At the DD-PBE0 on HSE06 geometries level, a Si-for-Zr substitution paired with a Ti-for-Zr substitution in monoclinic zirconia (charge +1, spin 1/2, about C1 symmetry, nucleus: Zr with 7 O at 2.02 to 2.46 Å, 2.12 Å from the atom with the most spin) (remark: a lower, rearranged state exists; the isotropic part lacks core polarization) shows a ⁹¹Zr dipolar hyperfine term T (A∥ = a_iso + 2T) of 0.67 MHz.

At the DD-PBE0 on HSE06 geometries level, Al on Zr's site next to W on Hf's site in HfZrO4 (Pc) (polar orthorhombic phase, Hf and Zr in alternate (001) planes, charge +2, spin 1/2, about C1 symmetry, nucleus: Zr with 7 O at 2.05 to 2.53 Å, 2.53 Å from the atom with the most spin) (remark: the isotropic part lacks core polarization) shows a ⁹¹Zr dipolar hyperfine term T (A∥ = a_iso + 2T) of -0.75 MHz.